According to rev-vdW-DF2, the reaction AlH3I* → AlH3* + I* on Al-terminated D023-ZrAl3(110) (remark: this method missed its lab check) has a forward barrier E$_{a}$,fwd, referenced to the adsorbed reactant of 0.06 eV. At the ωB97M-V//r2SCAN+rVV10 level, MoO$_{2}$Cl$_{2}$/AlN(10$\bar{1}$0)-(NH$_{2}$,H) with one NH$_{2}$ on every top Al and one H on every top N (1.08 intact molecules per nm²) (remark: not checked against measurements) shows an energy of adsorption, negative when adsorption is favorable of -1.68 eV. At the PBEsol on r2SCAN geometries level, interstitial P in amorphous Ti$_{47}$N$_{33}$O$_{20}$ (relaxed from the largest voids, site-averaged) (remark: the same calculation in r2SCAN missed its lab check; a learned potential made the glass; the glass settled further at some sites; some hops don't start from their lowest state; single hops understate the barrier to diffusion) shows a smallest single-jump activation barrier of 1.40 eV and a solution energy at the saddle point of the lowest-barrier hop, relative to bulk P of 1.16 eV. According to DFT (PBEsol), the band of the torsion of CH3 bonded to three Ru (one mode per cell) at the reacting site before the step Me* → CH2* + H* (earlier: Me is adsorbed alone) on clean Ru(0001) (cell area 1.0 nm²) (remark: not checked against measurements) has an infrared intensity per cell for polarization perpendicular to the surface of 0.0 km/mol. According to r2SCAN+rVV10, the (010) face of orthorhombic NiSi (Pnma, b shortest), initially bare, with sulfur adsorbed at an areal density of 3.5 atoms nm⁻² (1.13 nm² surface cell) (remark: a rebuilt layer, which a real surface needn't reach; from a provisional projection; the starting surface has a lower form) has a mean ICOHP of the S–Ni bonds of added S with 1 Ni and 2 Si neighbors of -1.31 eV, a mean S–Ni BO from ICOBI for added S bound to 1 Ni and 2 Si of 0.24, a mean sulfur–silicon ICOHP for newly added sulfur bonded to 1 nickel and 2 silicon of -5.57 eV and a ⟨ICOBI⟩_S–Si bond order for added S with 1 Ni and 2 Si neighbours of 0.80. According to rev-vdW-DF2, the band of the O-H stretch of hydrogen-bonded OH bonded to Si (one mode per cell) at the reacting site before the step O-HfCl3* + H2Se → O-HfCl2(SeH)* + HCl (earlier: HfCl4 binds at O-H and loses Cl as HCl) on SiO$_{2}$(101) (α-cristobalite, 4.9 single silanols/nm²) (cell area 1.6 nm²) (remark: such values missed their lab check in r2SCAN+rVV10) has a harmonic normal-mode frequency of 3487 cm^-1. According to ωB97M-V//r2SCAN+rVV10, the reaction Hf(CH3COO)* + 3 Cl* → Hf vacancy + HfCl3(CH3COO)(g) at a top Hf atom (originally bonded to 4 O and 3 Cl) on chlorinated monoclinic HfO$_{2}$($\bar{1}$11) surface at a Cl coverage of 9.2 nm⁻² (1.31 nm² surface cell) (remark: not checked against measurements; includes the strain of a crowded layer; may include a rearrangement of the surface) has a desorption energy (E$_{des}$) of the etch product of 2.66 eV. At the r2SCAN meta-GGA level, F$_{N}$-Sc$_{Ga}$ in Ga1 N1 (defect charge of +2) shows an average Bader charge of 3 N atoms 2.6 Å from the defect center of -1.65 e, an average Bader charge of 3 Ga atoms 2.7 Å from the defect center of 1.60 e, a Bader effective charge of an individual N atom at a distance of 3.0 Å from the defect center of -1.62 e, an average Bader charge of 4 N atoms 3.3 Å from the defect center of -1.60 e, a Bader effective charge of an individual Ga atom at a distance of 3.4 Å from the defect center of 1.62 e and an average Bader charge of 2 N atoms 3.7 Å from the defect center of -1.60 e.